Simulation summary

Crystal  Case  Functional  Remark  ¹⁷O quadrupole coupling C_Q (eQV_zz/h) [MHz]
a-InGaZnO4 obtained at a quenching rate of 270 K ps⁻¹  O atom (bonded to 3 Zn; 3.12 Å from the defect) at interstitial H (charge +1; as a hydroxyl; nearest metals Zn at 2.4 Å, Zn at 2.6 Å, In at 2.7 Å, Ga at 3.0 Å and In at 3.0 Å)  LAK on r²SCAN geometries  such values missed their lab check; a learned potential made the glass; includes a lasting rearrangement of the glass  4.45